Simulation summary

At the vdW-DF3-opt2 level, Mo_W (next to 6 S) in orthorhombic NbW3S6Se2 (Imm2, no. 44) (on 1 of 6 sublattice sites) shows an average DOS within approximately ±0.4 eV of the Fermi level of 0.284 states/eV per atom. At the DFT (PBEsol) level, a neutral As-on-Ga antisite (site 1 of 4) in Ga2AlN2As (Pm) (24-atom cell) shows an average DOS within approximately ±0.4 eV of the Fermi level of 0.103 states/eV per atom.